First-principles data

| Formula | Space group | System | Functional | Remark | Energy relative to its best terrace site [eV] |
|---|---|---|---|---|---|
| ruthenium | No. 194 | Cl adatom on the (0001) surface, unreconstructed, with the A step (close-packed, with a square microfacet), on the vicinal (01-19) surface with terraces 10.5 Å wide on average, between A and B steps in turn, one Cl per 8.1 Å of step, with Cl in the terrace's middle, in an hcp hollow, bonded to 3 Ru of the terrace | RPBE on rescaled PBEsol geometries | not checked against measurements | 0.09 |
| platinum | No. 225 | O adatom on the (111) surface, unreconstructed, with the B step (close-packed, with a triangular microfacet), on the vicinal (332) surface with terraces 12.8 Å wide, one O per 8.3 Å of step, with O at the step, in an fcc hollow, bonded to 2 Pt of the step's edge and 1 Pt of the terrace | DFT-PBEsol | not checked against measurements | -0.27 |
| copper | No. 225 | F adatom on the (111) surface, unreconstructed, with the A step (close-packed, with a square microfacet), on the vicinal (557) surface with terraces 12.4 Å wide, one F per 7.6 Å of step, with F at the step, bonded to 2 Cu of the step's edge | RPBE on rescaled PBEsol geometries | not checked against measurements | -0.40 |
| silver | No. 225 | S adatom on the (111) surface, unreconstructed, with the B step (close-packed, with a triangular microfacet), on the vicinal (332) surface with terraces 13.2 Å wide, one S per 8.6 Å of step, with S at the step, bonded to 1 Ag of the step's foot, 2 Ag of the step's edge and 2 Ag of the terrace | r²SCAN+rVV10 on rescaled PBEsol geometries | not checked against measurements | -0.26 |
| molybdenum | No. 229 | H adatom on the (110) surface, unreconstructed, with the step along [1-11], on the vicinal (5 4 -1) surface with terraces 11.5 Å wide, one H per 8.1 Å of step, with H at the step, bonded to 2 Mo of the step's edge and 1 Mo of the terrace | r²SCAN+rVV10 on rescaled PBEsol geometries | not checked against measurements | 0.03 |